## TaMo3S5Te3 (Pm), +0.8% [100] uniaxial strain
r2SCAN+D3(BJ) results
longest S–X distance (X = first-shell neighbor): 2.461 Å

## NaCrTeS4 (P2/m), -4.5% [010] uniaxial strain
PBE results
longest S–X distance (X = first-shell neighbor): 2.950 Å
average strain perpendicular to the loading direction: 1.058 %

## TiSO5 (Pnma), (001)-plane biaxial strain: -1.6%
PBEsol results
longest S–X distance (X = first-shell neighbor): 1.480 Å
lattice strain perpendicular to the (001) planes: 1.544 %

## SnGeS2 (Pmn2_1), 2 GPa
rVV10 results
longest S–X distance (X = first-shell neighbor): 2.681 Å
relative volume change: -5.351 %

## BeS2 (Cccm), (001)-plane biaxial strain: +4.5%
PBEsol results
longest S–X distance (X = first-shell neighbor): 2.129 Å
lattice strain perpendicular to the (001) planes: -4.285 %

## MoReS2Te2 (Imm2), (001)-plane biaxial strain: +1.5%
PBE results
longest S–X distance (X = first-shell neighbor): 2.358 Å
lattice strain perpendicular to the (001) planes: -1.879 %

## Hf2SSe2Te (Cm), -1.2% [001] uniaxial strain
PBE+D3(BJ) results
longest S–X distance (X = first-shell neighbor): 2.546 Å
average strain perpendicular to the loading direction: 0.219 %

## SnPtS2Se2 (Pm), 8 GPa
PBE+D3(BJ) results
longest S–X distance (X = first-shell neighbor): 2.576 Å
relative volume change: -12.20 %